Calculated properties

[rev-vdW-DF2] Mg6RhAg (I4/mmm), (100) surface, 11.4 Å film: calculated bandgap = 0.00 eV
[DFT-PBEsol] monoclinic Cu2I3 (No. 9), (0 1 0) surface plane, 18.4 Å thick film: vacuum work function = 5.65 eV
[DFT-PBEsol] cubic PtMgAs (No. 216), neutral magnesium-on-platinum antisite (Mg_Pt), 48 atoms per supercell: DOS within ~0.4 eV of EF = 0.402 states/eV per atom
[vdW-DF2] orthorhombic Pb2SeTe (No. 74), tellurium-site antimony (Sb_Te) (site 2 of 2), 12.5% Sb-doped (remark: doubtful: the moment doesn't fit the electron count, so bands are partly filled on this k-mesh): total magnetic moment per cell = 0.659 Bohr magnetons, highest spin moment of any atom = 0.113 Bohr magnetons
[DFT-r2SCAN] tetragonal CoTi4Ge3 (No. 140), (1 0 1) surface plane, 6.6 Å thick film: vacuum work function = 3.96 eV
[DFT (LDA)] monoclinic Ag7Au4Sb (No. 12), (1 1 0) surface plane, 11.2 Å thick film (remark: doubtful: it includes the strain energy of another functional's geometry): surface energy γ = 1.46 J/m²
[r2SCAN+rVV10] NbW2S4Te2 (P1): DOS within ~0.4 eV of EF = 0.391 states/eV per atom
[PBEsol+DMFT] Cu2NiGeO5 (C2/m): largest long-lived d-shell local moment in the paramagnetic state = 1.884 Bohr magnetons, max. instantaneous d moment = 1.915 Bohr magnetons
[DFT-PBEsol] orthorhombic SnAuPd4As2 (No. 71): average volume per atom = 16.8 Å³/atom
[DFT-HSE06] T′-Ni3La4O8, nickel-site chromium (Cr_Ni) (site 1 of 2), 1 out of 6: total magnetic moment per cell = 8 Bohr magnetons
[rev-vdW-DF2] 1T-TiSSe (remark: doubtful: the k-mesh, or the interpolation on it, may be too coarse): DOS within ~0.2 eV of EF = 0.270 states/eV per atom
[DFT-r2SCAN] Ba2Au5Ge3 (P-4m2), neutral Ar interstitial, 30-atom cell: maximum displacement of a host atom from its unrelaxed position = 1.141 Å